Computed values

Within DFT-PBE, orthorhombic SrNbO₃ (No. 74) (in the unit cell of SrZrO₃) is found to have a mean distance to the nearest neighbour of 2.225 Å and a mean distance from the Nb site to its 6 nearest neighbours of 2.072 Å.
Within DFT-PBEsol, trigonal ordered W₀.₅Mo₀.₅N (No. 164) ((0001)-plane biaxial strain: +1%, cell clamped out of plane) is found to have a mean distance to the nearest neighbour of 2.178 Å, a shortest distance from N to its first shell of neighbours of 2.175 Å and a longest distance from N to its first shell of neighbours of 2.186 Å.
Cd4SSeTe2 (Pm) (+2.4% biaxial strain in the (001) plane, other dimensions held) was studied in DFT-PBEsol, where its mean distance to the nearest neighbour equals 2.667 Å, its shortest distance from Cd to its first shell of neighbours equals 2.565 Å and its longest distance from Cd to its first shell of neighbours equals 2.875 Å.
Within DFT-PBE, tetragonal Ba₂HfZrO₆ (No. 87) (in the unit cell of Sr₂HfZrO₆) is found to have a mean distance to the nearest neighbour of 2.208 Å and a mean distance from the Ba site to its 8 nearest neighbours of 2.850 Å.
Sr2PbSnO6 (Fm-3m) (on the lattice of Sr2TiSnO6) was studied in DFT-r2SCAN, where its mean distance to the nearest neighbour equals 2.138 Å and its mean distance from the Pb site to its 6 nearest neighbours equals 2.034 Å.
Within DFT-PBEsol, LuInGa2O6 (P-3m1) (on the lattice of ScInGa2O6) is found to have a mean distance to the nearest neighbour of 1.973 Å.
A two-dimensional crystal of TiSnSe₄ (+2.4% in-plane biaxial strain) was studied in DFT-PBE, where its mean distance to the nearest neighbour equals 2.632 Å, its height between the outermost atoms equals 3.083 Å, its shortest distance from Sn to its first shell of neighbours equals 2.738 Å and its longest distance from Sn to its first shell of neighbours equals 2.804 Å.
rhombohedral PbSc₂B₂O₇ (No. 155) (+2% [0001] uniaxial strain, lateral dimensions fixed) was studied in DFT-r2SCAN, where its mean distance to the nearest neighbour equals 1.616 Å, its shortest distance from Pb to its first shell of neighbours equals 2.617 Å and its longest distance from Pb to its first shell of neighbours equals 2.617 Å.
Within DFT-PBEsol, orthorhombic HfSnO₄ (No. 65) ([010], [001] shear strain component = +3%) is found to have a mean distance to the nearest neighbour of 2.066 Å, a shortest distance from O to its first shell of neighbours of 2.063 Å and a longest distance from O to its first shell of neighbours of 2.099 Å.
rhombohedral NiZnSe₂ (No. 166) ((0001)-plane biaxial strain: -2.4%, cell clamped out of plane) was studied in DFT-PBE, where its mean distance to the nearest neighbour equals 2.505 Å, its shortest distance from Zn to its first shell of neighbours equals 2.653 Å and its longest distance from Zn to its first shell of neighbours equals 2.653 Å.
Within DFT (LDA), a two-dimensional crystal of VNbSe₄ is found to have a mean distance to the nearest neighbour of 2.482 Å, a height between the outermost atoms of 3.321 Å, a lattice constant a of 3.318 Å, a lattice constant b of 5.744 Å and a mean distance from the Se site to its 3 nearest neighbours of 2.509 Å.
Within DFT-PBEsol, trigonal In₃P₂Sb (No. 156) ((0001)-plane biaxial strain: +2%, cell clamped out of plane) is found to have a mean distance to the nearest neighbour of 2.606 Å, a shortest distance from P to its first shell of neighbours of 2.551 Å and a longest distance from P to its first shell of neighbours of 2.639 Å.
orthorhombic CrTiZrN₃ (No. 44) ((001)-plane biaxial strain: +1%, cell clamped out of plane) was studied in DFT-PBE, where its mean distance to the nearest neighbour equals 2.125 Å, its shortest distance from Cr to its first shell of neighbours equals 2.086 Å and its longest distance from Cr to its first shell of neighbours equals 2.220 Å.
orthorhombic In₂AlGaAsSb₃ (No. 38) ([001], [010] shear strain component = +1.8%) was studied in DFT-PBEsol, where its mean distance to the nearest neighbour equals 2.631 Å, its shortest distance from In to its first shell of neighbours equals 2.651 Å and its longest distance from In to its first shell of neighbours equals 2.797 Å.
Within DFT-PBEsol, a two-dimensional crystal of ordered SnS₀.₅Se₀.₅ (in the unit cell of Ge₂SSe) is found to have a mean distance to the nearest neighbour of 2.653 Å, a height between the outermost atoms of 3.302 Å and a mean distance from the Sn site to its first shell of neighbours of 2.778 Å.
monoclinic SnSi₂O₆ (No. 5) (in the unit cell of GeSi₂O₆) was studied in DFT (LDA), where its mean distance to the nearest neighbour equals 1.651 Å and its mean distance from the Sn site to its 4 nearest neighbours equals 1.923 Å.
Within DFT-PBEsol, PtInAl (F-43m) (+3.6% biaxial strain in the (001) plane, other dimensions held) is found to have a mean distance to the nearest neighbour of 2.730 Å, a shortest distance from Pt to its first shell of neighbours of 2.730 Å and a longest distance from Pt to its first shell of neighbours of 2.730 Å.
Within DFT-PBEsol, orthorhombic cesium lead chloride (No. 62) (in the unit cell of CsPbBr₃) is found to have a mean distance to the nearest neighbour of 2.994 Å and a mean distance from the Cl site to its first shell of neighbours of 2.931 Å.
trigonal GaAl₂P₃ (No. 156) ((112̄0)-plane biaxial strain: -1.5%, cell clamped out of plane) was studied in DFT-PBEsol, where its mean distance to the nearest neighbour equals 2.335 Å, its shortest distance from P to its first shell of neighbours equals 2.332 Å and its longest distance from P to its first shell of neighbours equals 2.345 Å.
CaTaNb2O6 (Cm) (on the lattice of BaTaNb2O6) was studied in DFT-PBEsol, where its mean distance to the nearest neighbour equals 1.962 Å and its mean distance from the Ca site to its 12 nearest neighbours equals 2.829 Å.
Within DFT-PBEsol, a two-dimensional crystal of SiV₂MoO₁₀ (uniaxial strain of +0.75% in the sheet plane, transverse to the shortest primitive vector) is found to have a mean distance to the nearest neighbour of 1.668 Å, a height between the outermost atoms of 6.005 Å, a shortest distance from Si to its first shell of neighbours of 1.658 Å, a longest distance from Si to its first shell of neighbours of 1.659 Å and a transverse strain in the plane of 0.095 %.
Within DFT-PBE, rhombohedral ordered PbS₀.₅Se₀.₅ (No. 166) ((112̄0)-plane biaxial strain: +3%, cell clamped out of plane) is found to have a mean distance to the nearest neighbour of 3.081 Å, a shortest distance from Pb to its first shell of neighbours of 3.059 Å and a longest distance from Pb to its first shell of neighbours of 3.177 Å.
Within DFT-r2SCAN, cubic cadmium fluoride (in the unit cell of CaF₂) is found to have a mean distance to the nearest neighbour of 2.355 Å and a mean distance from the Cd site to its 8 nearest neighbours of 2.355 Å.
Within DFT-r2SCAN, a sheet of Re2S3Se is found to have a mean distance to the nearest neighbour of 2.408 Å, a height between the outermost atoms of 3.606 Å, a lattice constant a of 3.065 Å, a lattice constant b of 11.52 Å and a mean distance from the Re site to its 6 nearest neighbours of 2.441 Å.
monoclinic VTi₃Si₂Ge₂ (No. 6) (in the unit cell of HfTi₃Si₂Ge₂) was studied in DFT-r2SCAN, where its mean distance to the nearest neighbour equals 2.549 Å and its mean distance from the V site to its 7 nearest neighbours equals 2.685 Å.
Within DFT-PBEsol, monoclinic In₂Ga₅AlN₈ (No. 8) ((100)-plane biaxial strain: +4.5%, cell clamped out of plane) is found to have a mean distance to the nearest neighbour of 1.996 Å, a shortest distance from N to its first shell of neighbours of 1.935 Å and a longest distance from N to its first shell of neighbours of 2.205 Å.
Within DFT-PBEsol, rock-salt hafnium nitride ((001)-plane biaxial strain: +2.4%, cell clamped out of plane) is found to have a mean distance to the nearest neighbour of 2.245 Å, a shortest distance from N to its first shell of neighbours of 2.245 Å and a longest distance from N to its first shell of neighbours of 2.299 Å.
monoclinic In₄Al₂P₃Sb₃ (No. 8) (+3.6% [100] uniaxial strain, lateral dimensions fixed) was studied in DFT-r2SCAN, where its mean distance to the nearest neighbour equals 2.601 Å, its shortest distance from P to its first shell of neighbours equals 2.494 Å and its longest distance from P to its first shell of neighbours equals 2.627 Å.
CuO (P42/mmc) (on the lattice of AgO) was studied in DFT-PBE, where its mean distance to the nearest neighbour equals 2.155 Å and its mean distance from the Cu site to its 4 nearest neighbours equals 2.155 Å.
Within DFT-PBEsol, rock-salt tin selenide (No. 225) (in the unit cell of PbSe) is found to have a mean distance to the nearest neighbour of 3.046 Å and a mean distance from the Sn site to its 6 nearest neighbours of 3.046 Å.
Within DFT-PBE, a sheet of HfBiCl (+3% biaxial strain in its plane) is found to have a mean distance to the nearest neighbour of 2.796 Å, a height between the outermost atoms of 4.128 Å, a shortest distance from Hf to its first shell of neighbours of 2.628 Å and a longest distance from Hf to its first shell of neighbours of 2.628 Å.
Within DFT-PBEsol, hexagonal Co₃Si₂ (No. 187) (in the unit cell of Ru₃Si₂) is found to have a mean distance to the nearest neighbour of 2.440 Å and a mean distance from the Co site to its 11 nearest neighbours of 2.619 Å.